DFT results

Crystal  Symmetry  Theory  Remark  Maximum zone-center phonon frequency (no LO-TO splitting) [cm-1]  experiment
SrNi₂F₈  C2  r2SCAN+U  without LO-TO splitting  651  -
NZP-type RbZr₂(PO₄)₃  -  r²SCAN  without LO-TO splitting  1220  -
USi₃  Pm3̄m  r²SCAN  without LO-TO splitting  307  -
AuF₂  Immm  r2SCAN+rVV10  without LO-TO splitting  392  -
VO₂F  Cc  r²SCAN  without LO-TO splitting  1047  -
Ge₃As₂Se₆  R3̄m  r2SCAN+rVV10  has imaginary modes; without LO-TO splitting  231  -
Cs₂PaF₇  C2/c  r²SCAN  without LO-TO splitting  539  -
antiperovskite Sr₃SnO  -  r2SCAN+rVV10  without LO-TO splitting  259  -
K₄Mo₂O₆S₂·3H₂O  C2/c  r²SCAN  without LO-TO splitting  3558  -
Ba₂CrTaO₆  Fm3̄m  r2SCAN+U  without LO-TO splitting  793  -
K₃GdV₂O₈  P2₁/m  r²SCAN  without LO-TO splitting  925  -
CaYO₂(O₂)  Cm  r²SCAN  without LO-TO splitting  1198  -
Ba₃CrO₅  I4/mcm  PBEsol+U  has imaginary modes; without LO-TO splitting  747  -
Ba2InGaSe5  Cmc21  r2SCAN+rVV10  without LO-TO splitting  281  -
Y₂Zr₂O₅Se₂  I4/mmm  r²SCAN  without LO-TO splitting  825  -
AuGeS  Pmn2₁  r²SCAN  without LO-TO splitting  305  -
VO₂  C2/c  r2SCAN+U  without LO-TO splitting  899  VO2 (low-temperature phase, P21/c): highest zone-centre phonon 710 cm⁻¹ (infrared-active, E perpendicular to a_m, infrared spectroscopy)
SrSn₄  Cmcm  r²SCAN  without LO-TO splitting  154  -
Sr₃La₄O₉  Cc  r²SCAN  without LO-TO splitting  514  -
Ba₂NiTe₃O₁₂  R3̄m  r2SCAN+U  has imaginary modes; without LO-TO splitting  803  -
Li3Nb4O12  P1  r²SCAN  without LO-TO splitting  909  -
NaAg₃Cl₄  I4̄2m  r2SCAN+rVV10  has imaginary modes; without LO-TO splitting  231  -
ordered Mg₀.₅Hg₀.₅S  Pmc2₁  r²SCAN  without LO-TO splitting  347  -
AgGeSbO₅  C2/c  r²SCAN  without LO-TO splitting  864  -
BaGaAlTe₄  P4/nbm  r2SCAN+rVV10  without LO-TO splitting  333  -
SrCaPb  Pnma  r²SCAN  without LO-TO splitting  183  -
BeZnSi₂P₄  I4̄  r²SCAN  without LO-TO splitting  558  -
Sn₅O₂(PO₄)₂  P1̄  r²SCAN  without LO-TO splitting  1087  -
ZnTiN₂  I4̄2d  r²SCAN  without LO-TO splitting  771  -
CdV₂(P₂O₇)₂  P1̄  r2SCAN+U  without LO-TO splitting  1282  -
ordered Sr₀.₅Ca₀.₅CuO₂  I4/mmm  r²SCAN  has imaginary modes; without LO-TO splitting  553  -
K3NpO4  P2/c  r²SCAN  without LO-TO splitting  620  -